Compound; System; Method; Smallest of the three silicon vibration frequencies in the rigid-lattice approximation [1/cm]; Middle of the three vibrational frequencies of Si (host atoms fixed) [1/cm]; Si vibrational frequency (highest of three modes, frozen lattice) [1/cm]
atomic Si on the ferromagnetic Ni(100) surface; 1.8 Si atoms/nm², most stable site; rev-vdW-DF2; 260; 263; 283